compound & symmetry & method & result \\
\hline
CuSeO$_{4}$·5H$_{2}$O & P$\bar{1}$ & HSE06 & calculated band gap 4.63 eV \\
Rb3YBi2S6 & C2/m & r²SCAN+rVV10 & electrons per atom (filled shells, S 3p) 4.9; band centre from the valence band top (filled shells, S 3p) -1.68 eV \\
weberite Pb$_{2}$Sb$_{2}$O$_{7}$ & Ima2 & r2SCAN & distance to the next valence band 0.00 eV \\
CsZnTiOF$_{5}$ & Imma & r2SCAN & field gradient Vzz (O) -0.49 ×10²¹ V/m²; field gradient's asymmetry (O) 0.22; quadrupole coupling size (O) 0.303 MHz; highest NQR line (O) 0.090 MHz \\
Rb$_{2}$K$_{2}$HgAs$_{2}$ & R$\bar{3}$m & r²SCAN+rVV10 & formation energy -0.54 eV/atom \\
Cu$_{3}$AsSe$_{2}$S$_{2}$ & Fmm2 & r2SCAN & band centre from the Fermi level (filled shells, Se 4p) -3.86 eV; electrons per atom (filled shells, S 3p) 4.7; band centre from the Fermi level (filled shells, S 3p) -4.51 eV \\
KPdPuS$_{3}$ & Cmcm & r2SCAN & net magnetic moment 0.00 μB/atom \\
LaCu$_{7}$O$_{12}$ & Im$\bar{3}$ & r2SCAN & distance to the next valence band of its spin 0.00 eV \\